Calculated properties

Q: What does LAK on r²SCAN geometries give for an H atom (of a hydroxyl; nearest O at 0.989 and 1.64 Å; its O has Zn at 1.87 Å (which has 4 O), Zn at 1.93 Å (4 O)) at interstitial H (charge +1; as a hydroxyl; nearest metals Zn at 2.4 Å, Zn at 2.5 Å, Zn at 2.7 Å, In at 3.1 Å and Ga at 3.4 Å) in low-density amorphous structure of InGaZnO4 at 5.53 grams per cubic centimetre (remark: such values missed their lab check, which had only other elements; a learned potential made the glass; includes a lasting rearrangement of the glass)?
A: The quadrupole coupling C_Q of ²H is 0.213 MHz and the field-gradient asymmetry η is 0.08.